monoclinic HfO₂ (P2₁/c, no. 14), As on the O site, on the O site with 3 Hf neighbours at a mean 2.08 Å, net spin 0 μB at charge +3 and 1 μB at charge +2, in a metastable form at charge +3 by HISS (remark: it has rearranged away from the named sites; one charge is never the lowest (negative U); the host also self-traps holes; such values missed their lab check) → vertical emission energy if radiative (hole capture at charge +2) 1.54 eV, vertical photoionization energy (hole release from charge +3) 5.11 eV
amorphous indium-gallium oxide (1:5 In:Ga), Ga atom (neighbours O at 1.80, 1.82, 1.85 and 1.90 Å; nearest metal Ga at 3.00 Å; 3.07 Å from the defect) at interstitial H (charge 0; as unbonded H; nearest metals Ga at 2.2 Å, Ga at 2.9 Å, Ga at 3.0 Å, Ga at 3.1 Å and Ga at 3.1 Å) by r²SCAN (remark: a learned potential made the glass; this method's Ga and In couplings were 30 to 70% too small in two measured radicals; the isotropic part lacks core polarization; this form is never the stable one in HSE06) → isotropic ⁶⁹Ga hyperfine coupling -14.1 MHz, principal ⁶⁹Ga hyperfine value (smallest in size) -13.3 MHz, principal ⁶⁹Ga hyperfine value (middle in size) -14.3 MHz, principal ⁶⁹Ga hyperfine value (largest in size) -14.7 MHz